DFT results

[DFT (PBEsol)] ZrTi5AlP2 in No. 38: density of states within about 0.2 eV of the Fermi level = 0.494 states/eV per atom
[vdW-DF-C09] HfVS3Te in No. 156: density of states within about 0.2 eV of the Fermi level = 0.437 states/eV per atom, spin polarisation near the Fermi level = 65.34 %, largest spin moment on one atom = 1.165 μB